Crystal, System, Functional, Remark, Result
a-HfO₂ slab with 6.7 surface OH per nm², "reaction O-H* + HfCl4 → O-HfCl3* + HCl at a full inhibitor layer of FC6H4NH2 (bound by FC6H4NH2 + OH* → C6H5NF* + H2O; 3.3 per nm²), less one molecule per cell,, 1.19 nm² supercell", r2SCAN+rVV10, one patch of a glass that a learned potential made, Bader partial charge on the reacting Hf atom in the transition-state structure 2.51 e; Bader partial charge on the reacting Cl atom in the transition-state structure -0.33 e
"W (110), bare", "reaction HfCp2Me2 → Hf(C5H5)2Me* + Me* (HfCp2Me2 = bis(cyclopentadienyl)dimethylhafnium) at a full inhibitor layer of aniline (bound by aniline → C6H6N* + ½ H2; 2.7 per nm²), less one molecule per cell,, 1.48 nm² supercell", r2SCAN+rVV10, -, Bader partial charge on the reacting Hf atom in the transition-state structure 2.00 e; Bader partial charge on the reacting C atom in the transition-state structure -0.41 e